Calculated properties

Task: estimate the PET-OMat-S (machine-learned potential) result for $\mathrm{Si_{Al}}$ in purple plague (AuAl$_{2}$) (1 in 16).
Answer: ΔE$_{sub}$ 0.7 eV

Task: estimate the LAK result for $\mathrm{Te_{S}}$ (site 3 of 3) in RbTlS$_{5}$ [Cm] (1 in 20) (remark: doubtful: it includes the strain energy of another functional's geometry).
Answer: ΔE$_{sub}$ 0.3 eV

Task: estimate the DFT-LDA result for $\mathrm{Zn_{Ni}}$ in Ti$_{3}$Ni [Pm-3n] (1 in 8) (remark: doubtful: it includes the strain energy of another functional's geometry).
Answer: ΔE$_{sub}$ 0.1 eV

Q: What does r²SCAN+SOC give for $\mathrm{Mg_{In}}$ in LaCuIn [P31m] (1 in 9) (remark: doubtful: it includes the strain energy of another functional's geometry)?
A: The ΔE$_{sub}$ is 0.8 eV.

Q: What does GGA-PBEsol give for Li substituting for Cd (site 1 of 5) in Cd5STe4 [Cm] (1 in 15) (remark: doubtful)?
A: The ΔE$_{sub}$ is -0.2 eV.

Task: estimate the GAM result for $\mathrm{Ge_{Pd}}$ in Pd$_{2}$B [Pnnm] (1 in 16) (remark: doubtful: it includes the strain energy of another functional's geometry).
Answer: ΔE$_{sub}$ 1.9 eV

Q: What does vdW-DF2 give for $\mathrm{In_{Si}}$ in Nb$_{4}$AlSiC$_{2}$ [P-6m2] (1 in 4) (remark: doubtful: it includes the strain energy of another functional's geometry)?
A: The ΔE$_{sub}$ is 1.4 eV.

Q: What does optB88-vdW give for Al substituting for Sn (site 1 of 3) in Sn3PtS5Te3 [Cm] (1 in 6) (remark: doubtful: it includes the strain energy of another functional's geometry)?
A: The ΔE$_{sub}$ is -1.4 eV.

Task: estimate the r²SCAN result for $\mathrm{Si_{C}}$ in Nb$_{2}$C [Pnma] (1 in 8).
Answer: ΔE$_{sub}$ 3.1 eV

Task: estimate the MACE-MPA-0 (machine-learned potential) result for Cd substituting for Mg (site 1 of 3) in Mg3Zr2Ga3 [Pmmm] (1 in 12).
Answer: ΔE$_{sub}$ 0.0 eV

Q: What does r²SCAN give for $\mathrm{Ga_{In}}$ (next to 3 Ag and 9 In) in Ag$_{3}$In$_{4}$Sn [P3m1] (1 in 16) (remark: doubtful: the cells may differ in a second way, such as a distortion that only some of them made, so their differences needn't come from the stated change)?
A: The ΔE$_{sub}$ is 0.1 eV.

Task: estimate the HSE result for $\mathrm{Nb_{Ti}}$ in MgTiIrGa [F-43m] (1 in 16) (remark: doubtful: it includes the strain energy of another functional's geometry).
Answer: ΔE$_{sub}$ 1.8 eV